Calculated properties

We ran DFT-PBEsol on Cd4Zn2SeS3Te2 in Cm and found that its mixing energy relative to Cd2ZnS2Te and Cd2ZnSe2Te in the P3m1 structure is 8.683 meV per atom.